Calculations on ordered AlTe0.5Se0.25S0.25 (P3m1) with CHGNet 0.3.0+D3(BJ) (machine-learned potential) yield a lowest ω_opt(Γ) (< 0 if imaginary) of 12.84 cm^-1.